Calculated properties

| Formula | Symmetry | Case | Theory | Remark | Result |
|---|---|---|---|---|---|
| Ag1 Ir1 Sc1 Zr1 | F-43m | (110) facet, 4.7 Å thick film | SG4 | - | near-Fermi-level density of states (DOS, window half-width ≈ 0.2 eV) 1.006 states/eV per atom |
| Mg3 Sc12 Zr1 | P4/mmm | Cd_Sc center (site 2 of 5), on 1 of 24 sublattice sites | SevenNet-0 (machine-learned potential) | - | ΔE_sub -0.47 eV |
| ZrPdGe | P21/m | - | OFR2 | doubtful: it includes the strain energy of another functional's geometry | enthalpy of formation -0.93 eV/atom |
| ordered AgGaS0.5Se1.5 | P1 | - | PET-OMat-S (machine-learned potential) | - | enthalpy of formation -0.35 eV/atom |
| As2 Bi1 S4 | P1 | Ge_As center (site 4 of 4), on 1 of 8 sublattice sites | PBEsol | - | ΔE_sub 0.29 eV |
| BaNi2SnSb | P4/nmm | (100) surface, 6.8 Å film | HSE06 | doubtful: it includes the strain energy of another functional's geometry | γ_surf 0.80 J m⁻² |
| Mg3BN3 | P63/mmc | Se substituting for B, 25% Se | HSE06 | - | calculated energy separation between the highest filled and lowest empty states 0.000 eV |
| Ca2 Pd6 Si1 | R-3m | (0001) facet, 20.2 Å thick film | mBEEF | doubtful: it includes the strain energy of another functional's geometry | γ_surf 1.14 J m⁻² |
| Ag3 Se4 V1 | P-43m | neutral vanadium on the silver site, cell size N_atoms = 32 | HSE06 | doubtful: the run may have ended in a false, metastable or unconverged electronic or spin state | calculated largest spacing between adjacent energy levels near the Fermi level 1.347 eV; calculated energy separation between the highest filled and lowest empty states 1.347 eV; net μ_spin per cell 2 μB; largest atomic spin magnetic moment 1.038 μB |
| ZrSi2C3 | Pmm2 | neutral C-on-Si antisite (site 3 of 3), 24-atom cell, from the pure elements | r2SCAN | - | defect formation energy 5.26 eV |
| As1 Sc3 Te1 | P21/m | (010) facet, 5.9 Å thick film | LDA | doubtful: it includes the strain energy of another functional's geometry | γ_surf 1.41 J m⁻² |
| Sc3Ta2NbC6 | - | (010) film, about 14 Å thick ({11-20} on the underlying hexagonal axes) | HSE06 | - | E_vac − E_F 3.88 eV |